Calculated properties

w-AlN(11-20) slab, 7.8 Å thick film by HSE06@PBE => theoretical band gap 4.02 eV [observed: bulk AlN (hexagonal, P63mc): band gap = 6.28 eV (0 K)]
orthorhombic AuIn₂AgSn (No. 38) by GGA-PBEsol => density 10.04 g/cm³, mean distance to the nearest neighbour 2.979 Å, lattice constant a 4.453 Å, lattice constant b 4.575 Å, lattice constant c 21.21 Å, mean distance from Sn to its 12 nearest neighbours 3.109 Å
trigonal Co₄Cu₃ (No. 156) by GGA-PBE => density of states within about 0.4 eV of the Fermi level 0.792 states/eV per atom, spin polarisation near the Fermi level -51.27 %, largest spin moment on one atom 1.598 μB
NbP (I41md), (110) surface, 8.3 Å film by GGA-PBE => mean distance to the nearest neighbour 2.480 Å, distance between the film's outermost nuclei 7.224 Å, shortest distance between two atoms 2.394 Å